Calculated properties

Formula & System & Functional & Result \\
\hline
the third intermediate in the aqueous cleavage of the Al-O bond of Al(OH)2(H2O)-OSi(OH)3 (a cluster model of a silicate of Al) by two HF & 3 further explicit waters, etchant at 1 mol/L, its parts already together, a path on which the metal first binds the new group; at this point: with the bond whole and a new group other than water on the metal & B3LYP-D4/C-PCM & Al–O distance to the leaving group 2.012 Å \\
intermediate of the gas-phase ligand exchange Cu(acac)2 + AlH(CH3)2 → CuH(acac) + Al(acac)(CH3)2 & doublet, with both the old and the new bonds; acac: acetylacetonate & ωB97X-D3(BJ) & Al–O distance (bond formed in the reaction) 1.84 Å; Al-O MBO (bond formed on reaction) 0.65 \\
the second transition state in the aqueous cleavage of the Al-O bond of AlF2(H2O)-OAl(OH)2(H2O) (a cluster model of Al2O3) by H2O2 (keeping its O-O bond) & 3 further explicit waters, etchant at 1 mol/L, a path on which the metal first binds the new group; at this point: 2 H transfers & B3LYP-D4/C-PCM & Al–O distance to the leaving group 1.838 Å; absolute value of the imaginary frequency 595 cm^-1 \\
an intermediate of the gas-phase ligand exchange Al(CH3CH(CH3)O)(CH3)2 + AlCl3 → Al(CH3)2Cl + Al(CH3CH(CH3)O)Cl2 & singlet, with both the old and the new bonds & ωB97X-D3(BJ) & Al–O distance (bond formed in the reaction) 1.80 Å; Al-O MBO (bond formed on reaction) 0.76 \\